Computed values

Compound & Space group & Case & Theory & Magnetization M [Bohr magnetons per atom] \\
\hline
GdF3 & Pnma & (010) surface, 7.0 Å film & DFT-HSE06 & 1.75 \\
Co2 Ni7 & - & (11-20) film, parent-cubic {211} orientation, thickness of about 8 Å, with replacement of the outermost nickel by copper & DFT-r2SCAN & 0.87 \\